First-principles data

We ran r²SCAN on the SnCs₂BrCl₅(1 0 0) surface in I4mm, no. 107 (t_film = 3.7 Å) and found that its ionization energy is 7.15 eV.
When AgNaN₂O₄ in Cm, no. 8 is calculated with HSE06@PBE, the calculated widest gap near the Fermi level is 3.555 eV and the calculated gap between filled and empty levels is 3.555 eV.
When the HfAlN₂F(112̄0) surface in P6̄m2, no. 187 (t_film = 8.3 Å) is calculated with GGA-PBE, the ionization energy is 3.96 eV.
When the ScInO₃(112̄0) surface in R3c, no. 161 (t_film = 10.9 Å) is calculated with GGA-PBE, the mean distance to the nearest neighbour is 2.062 Å, the distance between the film's outermost nuclei is 10.16 Å and the shortest distance between two atoms is 1.918 Å.